DFT results

Calculations on monoclinic ZnS2O7 (No. 5) with r2SCAN meta-GGA yield a calculated least direct gap of 5.66 eV.

Calculations on Th(PO4)I (Cmcm) with r2SCAN+rVV10 yield a shear modulus of 34 GPa and a Young's modulus of 92 GPa.

Calculations on tetragonal EuInBS4 (No. 82) with r2SCAN+rVV10 yield an energy of formation of -1.14 eV per atom.

With r2SCAN meta-GGA, we obtain for rhombohedral ScTa2C2 (No. 166) a volume of 13.4 Å³ per atom.

Calculations on cubic Sc3BePb (No. 221) with r2SCAN meta-GGA yield an energy of formation of -0.13 eV per atom.

Calculations on monoclinic Li2BeGeO4 (No. 7) with DFT (PBE) yield a calculated band gap of 4.49 eV.

With r2SCAN meta-GGA, we obtain for orthorhombic Cs3CoS3 (No. 63) (anion: S) an energy of hydrolysis to H2S of -0.42 eV per H₂O.

Calculations on tetragonal LiGeBO4 (No. 82) with r2SCAN+rVV10 yield an energy of formation of -2.30 eV per atom.

With r2SCAN meta-GGA, we obtain for cubic HfB12 (No. 225) a density of 5.11 g/cm³, an energy above competing phases of 52 meV/atom, a cohesive energy of 6.40 eV/atom and a states at Fermi level of 0.10 per eV per atom.

With HSE06 hybrid DFT, we obtain for orthorhombic Sr2TmNbO6 (No. 44) a volume of 14.2 Å³ per atom.

Calculations on monoclinic AgCuF8 (No. 12) with DFT (PBE) yield a volume of 15.1 Å³ per atom.

With r2SCAN+U, we obtain for rhombohedral Rb2LiCoF6 (No. 166) a volume of 14.1 Å³ per atom.

With r2SCAN meta-GGA, we obtain for hexagonal PdZnAs (No. 189) a density of 8.42 g/cm³, a cohesive energy of 2.89 eV/atom and a states at Fermi level of 0.45 per eV per atom.

Calculations on tetragonal Zr2P2TeS (No. 99) (spin-paired calculation) with r2SCAN meta-GGA yield a bulk modulus of 41 GPa.

Calculations on tetragonal MgAu2 (No. 139) with r2SCAN meta-GGA yield a volume of 17.6 Å³ per atom.

Calculations on Ba2BiI (R-3m) with r2SCAN+rVV10 yield a density of 5.50 g/cm³, an energy above competing phases of -15 meV/atom and a cohesive energy of 3.70 eV/atom.